Computed values

We ran r2SCAN+rVV10 on a slab model of the monoclinic ZrO2 (-111) surface (P21/c, free-standing, 6 cation layers) (clean surfaces, 2 Dy substituting for Zr and 1 O vacancy per 44 Å² cell, dopants in the central layers) (remark: not checked against measurements) and found that its mean Dy ECoN is 6.45, its ⟨d_bond⟩ of Dy is 2.271 angstrom, its mean net atomic charge of Dy from Bader analysis is 2.11 e, its closest Dy···Dy contact distance is 3.57 angstrom, its shortest Dy–vacancy distance d(Dy–V_O) is 1.99 angstrom and its average change in bond vectors far from the dopants is 0.07 angstrom.